Computed values

According to RPBE//r2SCAN+rVV10, the etch step (*Si)2(*SiH)SnH + H2O2(g) → (*Si)(*SiH)SnH(OH) + *Si(OH) (H2O2 breaking the Sn-Si back bond; Sn in place of the reacting Si atom) on Si(100)-(2×1), with one H on each dimer atom (1.18 nm² cell) (remark: r2SCAN+rVV10 missed its lab check on barriers; a lower path may exist; its electronic state is in doubt; the saddle may be that of another motion) has an activation energy from the adsorbed state of 1.10 eV, a relative TS energy (separated reactants = 0) of 1.22 eV, an E_a,rev of 4.18 eV and an overall E_a (max. rise from any state to a later state) of 1.22 eV.

At the HSE06 on r2SCAN geometries level, an O atom (bonded to 4 Zn at 1.91 to 2.03 Å) in amorphous gallium-zinc oxide (1:5 Ga:Zn) (pristine structure from quench run 3) (remark: such values missed their lab check; a learned potential made the glass; the sign means little, as η is near 1) shows a C_Q(¹⁷O) of -2.16 MHz.

At the binary-encounter-Bethe (BEB) theory on G0W0 levels//ωB97X-D3(BJ) level, gaseous Pt(CO)3(PMe3) (name: tricarbonyl(trimethylphosphine)platinum) (remark: not checked against measurements) shows an electron-impact ionisation rate coefficient for Maxwellian electrons at kT = 2 eV of 1.2e-15 m³/s, an electron-impact ionisation rate coefficient for Maxwellian electrons at kT = 3 eV of 7.6e-15 m³/s, an electron-impact ionisation rate coefficient for Maxwellian electrons at kT = 5 eV of 4.2e-14 m³/s and an electron-impact ionisation rate coefficient for Maxwellian electrons at kT = 10 eV of 2.1e-13 m³/s.

According to r2SCAN-D4//ωB97X-D3(BJ), gaseous RhH(O)(CO)3 (remark: a species has a lower, rearranged form) has a ΔE(singlet → triplet) of 48.5 kJ/mol.

According to DFT-r2SCAN, AlAs (F-43m) with Si on 3.12% of the Al sites (6.8×10²⁰ cm⁻³) (periodic array of neutral dopants, at the undoped r2SCAN lattice, no spin-orbit coupling) (remark: the same calculation in HSE06 missed its lab check) has a calculated ΔE_g on doping (host-like band edges) of -0.026 eV.

According to DFT-r2SCAN, Fe on Si's site at the C core of the Lomer edge dislocation in cubic SiC (space group F-43m) (Burgers vector 1/2⟨110⟩, line along ⟨110⟩, glide plane (001), core structure: 5/7 ring, one defect per 12.3 Å of line) (remark: this method missed its lab check in Si; the crystal between the cell's cores is strongly sheared) has a segregation energy to the dislocation for charge state -1, sign chosen so that positive means attraction of 1.41 eV, a segregation energy to the dislocation for charge state +1, sign chosen so that positive means attraction of 1.08 eV and a segregation energy to the dislocation for charge state 0, sign chosen so that positive means attraction of 1.04 eV.

At the LC-ωPBE-D3(BJ)/SMD//B3LYP-D4 level, the aqueous cleavage of the Si-N bond of Si(OH)2F-NHSiH3 (a cluster model of silicon nitride) by HO2⁻ (keeping its O-O bond) (3 further explicit waters, etchant at 1 mol/L, associative path) (remark: this method missed its lab check; in ωB97M-V/SMD it lies below a neighboring minimum, so is no barrier from that side) shows a G_rel of the 2nd TS (H transfer, 25 °C, reference: reactants at infinite separation) of 5.1 kJ/mol.

According to DD-PBE0 on HSE06 geometries, an Au dopant on a Zr site in monoclinic ZrO2 (space group P21/c) (charge +2, spin 1/2, about C1 symmetry, nucleus: O with 3 Zr at 2.17 to 2.24 Å, with the most spin) has a Fermi contact hyperfine coupling a_iso of ¹⁷O of -44.1 MHz, an A_dip(¹⁷O) (A∥ = A_iso + 2A_dip) of -119 MHz, a ¹⁷O nuclear quadrupole coupling e²Qq/h of -13.0 MHz and a Voronoi atomic spin population ρ of 0.780 electrons.

At the LAK on r2SCAN geometries level, cubic BN (F-43m) containing 1.3×10²¹ cm⁻³ substitutional Cd on B sites (1.56% site fraction) (periodically repeated neutral dopants, lattice constants fixed at the undoped r2SCAN values, no SOC) (remark: not checked against measurements) shows a shift of the conduction band minimum on doping, referenced to the host atomic cores of 0.068 eV, a spectral weight P_Km(k) of the conduction band edge state of 96 %, a Cd-projected weight of the conduction-band edge of 2.9 % and a conduction band edge spin splitting (minority minus majority) of 0.003 eV.

According to DFT-r2SCAN, a Si dangling bond (backed by one Ge, one O and one Si) with As in place of the Si near the interface of HfO2/SiO2 on Si0.5Ge0.5(001) strained to Si (distance into Si0.5Ge0.5 from interface 1: 0.6 Å (upper (001) face of Si0.5Ge0.5, SiO2 overlayer)) (remark: one site in one model; shallow levels aren't counted) has a stable charge state q for E_F anywhere in the Si0.5Ge0.5 band gap of 0.00 e.

At the DFT-r2SCAN level, a Si dangling bond (backed by two Si and one O) near the interface of Al2O3 on Si(001) (0.6 Å into the Si from interface 2, the lower (001) face of Si against Al2O3, total charge 0, reaction: Si• + HF → Si-F + H) (remark: one path at one site in one model; the released atom ends up bonded, not free; an end point may not be fully relaxed; more than one step, with one saddle converged; not checked against measurements) shows an energy of the transition state with respect to the neutral dangling bond plus free HF of 0.82 eV.

At the HSE06 on r2SCAN geometries level, an O atom (bonded to 1 Ga and 2 Zn; 2.66 Å from the defect) at an O vacancy holding two H (charge +2; as one H on metal and a hydroxyl; the missing O was bonded to 2 In and 2 Zn; nearest metals In at 1.9 Å, Zn at 2.1 Å, Zn at 2.2 Å, Ga at 3.1 Å and In at 3.2 Å) in amorphous indium gallium zinc oxide with an atomic ratio of In:Ga:Zn = 1:1:4 (remark: such values missed their lab check; a learned potential made the glass) shows a C_Q(¹⁷O) of 4.82 MHz.